compound & case & theory & remark & result \\
\hline
amorphous oxide with a metal composition of In:Ga:Zn = 2:1:2 & Zn atom (with a share of the trapped electrons; neighbours O at 1.95 and 2.05 Å; H at 1.69 Å; nearest metal In at 2.54 Å; 1.69 Å from the defect) at an O vacancy with one H 2.2 Å away (charge -1; as H on metal; the missing O was bonded to 2 In and 1 Zn; the metals nearest to the vacant site are Zn at 1.7 Å, In at 2.0 Å, In at 2.4 Å, Zn at 2.9 Å and Ga at 3.5 Å) & HSE06 on r²SCAN geometries & such values missed their lab check; a learned potential made the glass; metals trap two of the electrons, and in HSE06 such forms are almost never as stable as charge +1; the sign means little, as η is near 1 & quadrupole coupling C_Q of ⁶⁷Zn -14.1 MHz; field-gradient asymmetry η 0.94 \\
β-Ga$_{2}$O$_{3}$(010) carrying OH groups at 5.8 per nm² terminal and 5.8 per nm² bridging & reaction O-H* + Sn(NMe2)4 → O-Sn(NMe2)3* + HNMe2 (first ligand exchange), lateral cell size 1.37 nm² & HSE06-D3(BJ)//r²SCAN+rVV10 & - & lowest unoccupied level of the slab (after the step, with any gaseous product gone, relative to vacuum) -2.77 eV \\
amorphous oxide with a metal composition of In:Ga:Zn = 2:1:3 & O atom (of a hydroxyl; neighbours Zn at 2.07 Å (which has 5 O), In at 2.23 Å (6 O), In at 2.30 Å (6 O); H at 0.986 Å; 0.99 Å from the defect) at interstitial H (charge +1; as a hydroxyl; nearest metals In at 2.3 Å, Zn at 2.5 Å, In at 2.6 Å, Zn at 3.0 Å and In at 3.1 Å), 1 eV smearing, energy calibration from the experimental ZnO peak position & r²SCAN with half a core hole & not checked against measurements; a learned potential made the glass & peak cross-section of the O K-edge absorption (1st of 2 peaks) 0.95 Mb; peak cross-section of the O K-edge absorption (2nd of 2 peaks) 1.41 Mb \\
bixbyite indium sesquioxide & (Al$_\text{In}$ + Zr$_\text{In}$) complex, +1 charge state, at the In site coordinated by 6 O (2.18 Å) and the one coordinated by 6 O (2.13–2.23 Å) & r²SCAN & such values missed their lab check & initial-state O 1s binding-energy shift from the perfect crystal (one atom 3.0 Å from the defect's centre, the lower in value of 2 sorts there) 0.09 eV; initial-state O 1s binding-energy shift from the perfect crystal (one atom 3.0 Å from the defect's centre, the higher in value of 2 sorts there) 0.39 eV; initial-state O 1s binding-energy shift from the perfect crystal (one atom 3.6 Å from the defect's centre) 0.42 eV; initial-state O 1s binding-energy shift from the perfect crystal (mean over 2 atoms 3.7 Å from the defect's centre) 0.45 eV; initial-state O 1s binding-energy shift from the perfect crystal (one atom 3.8 Å from the defect's centre) 0.03 eV; initial-state O 1s binding-energy shift from the perfect crystal (one atom 3.9 Å from the defect's centre) 0.35 eV \\
interstitially incorporated H close to where an amorphous SiO$_{2}$ film meets a single layer of MoS$_{2}$ & 0.4 Å into monolayer MoS$_{2}$ from interface 1, bonded to 1 O in charge state +1 and to 1 S in charge state -1 & r²SCAN+rVV10 & one site in one model; a metastable level in HSE06; the same calculation in HSE06 missed its lab check & transition level above valence band of monolayer MoS2 (0/-1) 1.59 eV \\
gaseous SnCl3(StBu) & name: (tert-butanethiolato)trichlorotin & G0W0@ωB97X-D3(BJ)//ωB97X-D3(BJ) & not checked against measurements & binding energy of occupied level 14 (counted from the highest, with levels of like energy grouped) 22.3 eV; binding energy of occupied level 15 (counted from the highest, with levels of like energy grouped) 23.0 eV; binding energy of occupied level 16 (counted from the highest, with levels of like energy grouped) 24.8 eV; binding energy of occupied level 17 (counted from the highest, with levels of like energy grouped) 25.6 eV; binding energy of occupied level 18 (counted from the highest, with levels of like energy grouped) 26.5 eV \\
NH$_{2}$/H-terminated Si(100)-(2×1) (one of each per dimer, all NH$_{2}$ on the same side of the dimer row) & C atom (in CO2; bonded to 2 O, and to Si of the surface) of reacted CO2 (inserted into a surface Si-Si bond), 0.85 nm⁻² coverage & r²SCAN ΔSCF on r²SCAN+rVV10 geometries & other products may be lower; less sure, as electrons probably drifted into a level that the hole pulls down & core-level C 1s binding energy (from the vacuum level of the adsorbate-free surface, calibrated to one measured line) 291.55 eV \\
rutile titania & Cr$_\text{Ti}$ center, charge 0, spin 1, about C2 symmetry, nucleus: Cr with 6 O at 1.76 to 2.08 Å, part of the defect and with the most spin & HSE06 & - & net spin on the atom (in its Voronoi cell) 2.026 electrons; net s spin on the atom (in its PAW sphere) 0.018 electrons; net p spin on the atom (in its PAW sphere) 0.021 electrons; net d spin on the atom (in its PAW sphere) 2.013 electrons \\